DFT results

Compound  Symmetry  Case  Functional  Remark  Result
Ti5Ni7  P-3m1  Al substituting for Ni (12-fold site), 1 in 21  HSE06  doubtful: it includes the strain energy of another functional's geometry  energy of substitution -0.94 eV
TaNbIn  No. 107  -  r²SCAN  -  length of lattice vector a 3.495 Å; unit-cell parameter c 9.449 Å
SnAs  No. 194  (10-10) surface, 13.7-Å-thick slab  HISS  -  near-Fermi-level density of states (DOS, window half-width ≈ 0.2 eV) 0.260 states/eV per atom
beta-MoSi2  P6222  Ir substituting for Si, 1 in 18  LDA  doubtful: it includes the strain energy of another functional's geometry  energy of substitution 1.56 eV
Sc3MnNi2  No. 123  -  PBEsol  -  total magnetic moment per atom 0.28 Bohr magnetons per atom
MoP2  No. 36  Gd_{Mo}, on 1 of 12 sublattice sites  r²SCAN  -  near-Fermi-level density of states (DOS, window half-width ≈ 0.4 eV) 0.225 states/eV per atom; spin polarization near the Fermi level -2.71 %; total magnetic moment per cell 7.244 Bohr magnetons; maximum local spin moment 6.797 Bohr magnetons
CrFe4Al6  No. 71  -  r²SCAN  doubtful: it includes the strain energy of another functional's geometry  enthalpy of mixing ΔH_mix from the Immm end members Fe5Al6 and Cr5Al6 20.86 meV per atom
BiVO4  No. 5  (100) surface, 9.5-Å-thick slab  r²SCAN  -  average nearest-neighbour interatomic distance 1.773 Å; slab thickness d between the centres of the outermost atoms 8.446 Å; minimum distance between any two atoms 1.624 Å
RuB2  Pmmn  (100) surface, 5.7 Å film  PET-OMat-S (machine-learned potential)  -  surface energy σ 2.34 J m⁻²
MoOCl3  No. 5  neutral V_{O}, periodic cell with 30 atoms  LDA  doubtful: the moment doesn't fit the electron count, so bands are partly filled on this k-mesh  computed largest spacing between adjacent energy levels near the Fermi level 1.125 eV; computed occupied-unoccupied gap 0.000 eV
ordered GaP0.75Sb0.25  No. 8  (010) surface, 7.9-Å-thick slab  vdW-DF3-opt1  doubtful: it includes the strain energy of another functional's geometry  surface energy σ 0.77 J m⁻²
SrPt3  No. 166  neutral V_{Pt} (site 1 of 3), periodic cell with 36 atoms  PBEsol  -  near-Fermi-level density of states (DOS, window half-width ≈ 0.4 eV) 0.602 states/eV per atom